chalcopyrite BeSiAs₂, substitutional Se impurity at the As site, 1-in-16 replacement; r2SCAN+D4 (remark: doubtful); total spin magnetic moment of the cell 0.333 μB; maximum atom-resolved spin moment 0.028 μB
InGa₅N₆ [P3m1], neutral N vacancy (site 5 of 6), cell size N_atoms = 36; GGA-PBEsol (remark: doubtful: the moment doesn't fit the electron count, so bands are partly filled on this k-mesh); total spin magnetic moment of the cell 0.875 μB; maximum atom-resolved spin moment 0.088 μB
AcCl₃ [P6₃/m], substitutional Sr impurity at the Ac site, Sr doping level: 25%; optB88-vdW (remark: doubtful: the moment doesn't fit the electron count, so bands are partly filled on this k-mesh); total spin magnetic moment of the cell 0.797 μB; maximum atom-resolved spin moment 0.072 μB
cubic SrF2 [Fm-3m], neutral H interstitial, 24-atom cell; GGA-PBEsol; total spin magnetic moment of the cell 1 μB; maximum atom-resolved spin moment 0.354 μB
Li2NbBiO6 [R3], Ti substituting for Nb, 1 in 4; GGA-PBE (remark: doubtful); total spin magnetic moment of the cell 0.999 μB
ScCu₃In₂O₆ [C2/m], neutral H in an interstitial position, cell size N_atoms = 36; GGA-PBE; total spin magnetic moment of the cell 0.946 μB; maximum atom-resolved spin moment 0.201 μB
GeSi₅N₈ [I4̄], neutral N vacancy (next to 3 Si), cell size N_atoms = 28; GGA-PBE; total spin magnetic moment of the cell 1 μB; maximum atom-resolved spin moment 0.180 μB
ferroelectric LiNbO₃, neutral Li vacancy, cell size N_atoms = 40; GGA-PBEsol; total spin magnetic moment of the cell 0.996 μB; maximum atom-resolved spin moment 0.089 μB
K₃ClI₂ [P3̄m1], substitutional S impurity at the I site, 1-in-8 replacement; r2SCAN+D3(BJ); total spin magnetic moment of the cell 1 μB; maximum atom-resolved spin moment 0.787 μB
Li4PbSe2I2 [P4/mmm], neutral Pb vacancy, 36-atom cell; PBE+D3 (remark: doubtful: the moment doesn't fit the electron count, so bands are partly filled on this k-mesh); total spin magnetic moment of the cell 0.853 μB; maximum atom-resolved spin moment 0.340 μB
Li₂MgMn₃O₈ [R3̄m], neutral Mn-on-Li antisite defect, cell size N_atoms = 28; optB88-vdW; total spin magnetic moment of the cell 22 μB; maximum atom-resolved spin moment 4.239 μB
Ta₃VO₁₀ [P4̄], neutral Ta vacancy (4-fold site), cell size N_atoms = 28; GGA-PBEsol; total spin magnetic moment of the cell 5 μB; maximum atom-resolved spin moment 1.000 μB
In₄Al₂As₅Sb [Cm], neutral As vacancy (site 4 of 5), cell size N_atoms = 36; GGA-PBEsol (remark: doubtful); total spin magnetic moment of the cell 0.173 μB; maximum atom-resolved spin moment 0.012 μB
half-Heusler VCoSb, substitutional Ta impurity at the vanadium site, 1-in-8 replacement; vdW-DF-cx; total spin magnetic moment of the cell 7.997 μB; maximum atom-resolved spin moment 1.631 μB
willemite-II Si₃N₄, neutral N vacancy, cell size N_atoms = 28; PBE+D3(BJ); total spin magnetic moment of the cell 1 μB; maximum atom-resolved spin moment 0.045 μB
GaAlAs₂ [P3m1], neutral Al vacancy (site 1 of 4), cell size N_atoms = 48; GGA-PBEsol (remark: doubtful); total spin magnetic moment of the cell 0.913 μB